Simulation summary

CoRuSi2 in P21 / r²SCAN / ΔE_f: -0.56 eV per atom
PrCuO3 in Imma / r2SCAN+U / ΔE_f: -2.20 eV per atom
LaHfO in P3 / r²SCAN / ΔE_f: -1.98 eV per atom
Fe2SBr2 in C2/m / r2SCAN+rVV10 / ΔE_f: -0.61 eV per atom